Compound	System	Method	Remark	Result
PtSi deposition on the Si-terminated (011) face of PtSi (indexed with b < a < c) by thermal ALD with successive exposures to Pt(CH₂CHCH₂)₂ and SiH₃N(CH₃)₂	doses: 10 Pa for 2 s then 100 Pa for 10 s, with 5 s purges	a mean-field microkinetic model on r2SCAN+rVV10//rev-vdW-DF2 (worse than guessing on published processes)	this model missed its lab check; growth from the precursor alone may be false; the model has no sink for the precursor's carbon, so any that stays limits growth; saturation is unsure, as dense layers rebuild the surface; no growth of PtSi; that may be false, as this functional puts deposition too far uphill; a gap in growth may be false, as a full layer can jam in the model	net Pt growth per cycle (200 °C) 0.00 atoms/nm²; net Si growth per cycle (200 °C) 0.00 atoms/nm²
Pt(111) surface under thermal ALD of Pt with Pt(CH₂CHCH₂)₂, NH₃ and H₂ supplied in turn	doses: 10 Pa for 2 s then 100 Pa for 10 s then 100 Pa for 10 s, with 5 s purges	a mean-field microkinetic model on RPBE//rev-vdW-DF2 (worse than guessing on published processes)	this model missed its lab check; the precursor already loosens a ligand as it lands; the model has no sink for the precursor's carbon, so any that stays limits growth; unlimited, CVD-like growth from an endless supply of gas, with solid C favoured	net Pt growth per cycle (300 °C) 6.0 atoms/nm²; net Pt growth per cycle (400 °C) 6.2 atoms/nm²